Simulation summary

1. ordered Ge0.125Si0.875 [No. 215], neutral Si vacancy (V_Si) (next to 4 Si), 32-atom simulation cell, Ge-rich chemical potentials: MACE-MPA-0 (machine-learned potential) ΔE_f 2.60 eV
2. Al2O3 [No. 160], (11-20) facet, 9.1 Å thick film: DFT (PBEsol) electron affinity 3.40 eV [lab value: Al2O3 (amorphous): electron affinity 3 eV]